First-principles data

According to r²SCAN+D4, triclinic Nd(NH$_{2}$SO$_{3}$)$_{3}$·2H$_{2}$O (P$\bar{1}$, No. 2) has a shear modulus G of 16 GPa and a Young's modulus of 40 GPa.
At the r2SCAN meta-GGA level, orthorhombic Ti$_{9}$Nb$_{9}$Zn$_{17}$Ga$_{37}$ (Cmmm, No. 65) (NM calculation) shows a volume per atom of 15.2 Å3/atom.
At the derived from a search for surface states (r²SCAN) level, orthorhombic InPO$_{4}$ (Pnma, No. 62) shows a bulk bandgap retention at the surface with a semilocal functional of 74 %.
At the r²SCAN+U+rVV10 level, a (110)-oriented surface of triclinic VO$_{2}$(OH) (P$\bar{1}$, No. 2) (remark: perhaps lowered by a distortion) shows a γ$_{surf}$ of 0.34 J m-2.
At the r2SCAN meta-GGA level, Pr3Nd2Pt2Bi (I-42m) (species: O2) shows an exothermicity of the O$_{2}$ uptake reaction of 11.81 eV per molecule and a gravimetric O$_{2}$ uptake in the first step of 1.3 %.
At the r2SCAN meta-GGA level, the orthorhombic CoTe$_{2}$(110) surface (Pnnm, No. 58) shows an E$_{vac}$ − E$_{F}$ of 5.09 eV.
According to r2SCAN meta-GGA, tetragonal Pd$_{5}$Cu$_{2}$In (P4/mmm, No. 123) has a volume per atom of 14.6 Å3/atom.
At the HSE06 hybrid DFT level, orthorhombic Sr$_{5}$Ru$_{3}$H$_{16}$ (Imm2, No. 44) shows a computed smallest direct band-gap energy E$_{g}$,dir of 2.33 eV and a computed band gap with SOC of 2.27 eV.
At the r2SCAN meta-GGA level, the L21 Pd$_{2}$ZrAl(111) surface shows a γ$_{surf}$ of 1.68 J m-2.
According to HSE06 hybrid DFT, monoclinic Hf$_{24}$Ti$_{7}$OsO$_{64}$ (Cm, No. 8) has a computed energy gap of 2.27 eV.
At the r2SCAN meta-GGA level, the tetragonal ordered Sn$_{0.5}$Si$_{0.5}$O$_{2}$(310) surface (I4$_{1}$/amd, No. 141) shows a γ$_{surf}$ of 1.23 J m-2.
Measurements on NiAsSe (jolliffeite, Pa-3) find a density of 7.1 g/cm³. At the r²SCAN+rVV10 level, orthorhombic NiAsSe (Pmn2$_{1}$, No. 31) shows a density of 6.96 g/cm³, an energy relative to competing phases of -19 meV/atom, an atomisation energy per atom of 3.90 eV atom⁻¹ and a DOS(E$_{F}$) of 0.60 per eV per atom.